AlClF<sub>2</sub> on the Al-terminated (10-11) surface of Ni<sub>2</sub>Al<sub>3</sub>
functional: rev-vdW-DF2
ΔE<sub>ZPE</sub>,ads: 0.01 eV
net atoms-in-molecules (AIM) charge of the adsorbate: -1.42 e
change in work function due to adsorption of one adsorbate per 1.21 nm²: 0.79 eV
maximum harmonic vibrational wavenumber of the adsorbate: 539 cm-1

Al(MeCp)Cl2 adsorbed on Al-terminated D023-ZrAl3(110)
functional: rev-vdW-DF2
ΔE<sub>ZPE</sub>,ads: -0.02 eV
net atoms-in-molecules (AIM) charge of the adsorbate: -1.33 e
change in work function due to adsorption of one adsorbate per 1.47 nm²: -0.17 eV
maximum harmonic vibrational wavenumber of the adsorbate: 3126 cm-1

CH<sub>3</sub>CH(CH<sub>3</sub>)NCHCH<sub>3</sub> on a NiSi(010) surface terminated by both Ni and Si atoms (indexed with b < a < c)
functional: rev-vdW-DF2
ΔE<sub>ZPE</sub>,ads: 0.06 eV
net atoms-in-molecules (AIM) charge of the adsorbate: -1.25 e
change in work function due to adsorption of one adsorbate per 1.16 nm²: -0.70 eV
maximum harmonic vibrational wavenumber of the adsorbate: 3035 cm-1

SiH<sub>3</sub>N(C(CH<sub>3</sub>)(NCH<sub>3</sub>))(CH<sub>3</sub>) adsorbed on the mixed Co/Si-terminated CoSi<sub>2</sub>(110) surface
functional: rev-vdW-DF2
remark: some starts fell apart, so it may be short-lived
ΔE<sub>ZPE</sub>,ads: 0.06 eV
net atoms-in-molecules (AIM) charge of the adsorbate: -0.14 e
change in work function due to adsorption of one adsorbate per 1.21 nm²: -1.60 eV
maximum harmonic vibrational wavenumber of the adsorbate: 3081 cm-1